Q: What does HSE06-D3(BJ)//r2SCAN+rVV10 give for the reaction BCl3(g) + H* → BCl2* + HCl(g) (exchange with a surface group; the two bonds swap partners) at a surface Si atom on H-covered Si(111) (1.15 nm² cell) (remark: not checked against measurements)?
A: The activation barrier (from the adsorbed state) is 1.56 eV, the transition-state energy (relative to the separated reactants) is 1.22 eV, the reverse barrier (from the adsorbed products) is 0.95 eV and the overall barrier (largest rise from any state to a later one, desorption included) is 1.56 eV.

Task: estimate the ωB97M-V//ωB97X-D3(BJ) result for gaseous Nb(NtBu)F2⁻ (anion of: (tert-butylimido)difluoroniobium).
Answer: ground-state spin multiplicity 1

Q: What does transition-state theory on rev-vdW-DF2//r2SCAN+rVV10 give for the reaction [C2H3O2]* + Hf(NO3)4 → NO3* + [C2H3O2]Hf(NO3)3 at a full inhibitor layer of acetic acid (bound by AcOH + OH* → C2H3O2* + H2O; 3.4 per nm²), less one molecule per cell, on amorphous SiO2 surface with an OH density of 4.1 nm⁻² (cell footprint 1.45 nm², gas pressure set to 10 Pa) (remark: not checked against measurements; one patch of a glass that a learned potential made; the slab has a lower form; with estimated vibrations)?
A: The log10 of the net rate per site in s⁻¹, ignoring competing reactions (150 °C) is -13.7, the log10 of the net rate per site in s⁻¹, ignoring competing reactions (250 °C) is -11.6 and the log10 of the net rate per site in s⁻¹, ignoring competing reactions (350 °C) is -10.2.

Task: estimate the PBEsol on r2SCAN+rVV10 geometries result for a short-circuited W(110)/Hf0.5Zr0.5O2(001)/W(110) capacitor with a polar Pca2_1 film (bcc tungsten constrained to the film's in-plane cell, ordered alloy 8 cationic layers thick, one domain, sharp interfaces, 1/2 surplus fluorine per outer-layer cation on the top-electrode side, polarization defined against cubic fluorite and pointing away from that side) (remark: not checked against measurements).
Answer: shift of the top interface's electron barrier from the stoichiometric interface's -0.17 eV